DFT-LDA gives orthorhombic NbLaSr₂O₆ in Amm2 a V/N of 17 Å³ per atom.
DFT (PBE) predicts that cubic sodium trichloromercurate in Pm3̄m has a V/N of 30 Å³ per atom.
DFT (PBE) gives orthorhombic SnInAg₆ in Pmm2 (+1.5% biaxial strain in the (100) plane) a V/N of 20 Å³ per atom.
DFT (PBE) gives orthorhombic CsGe₃P₃ in Pmc2₁ a V/N of 29 Å³ per atom.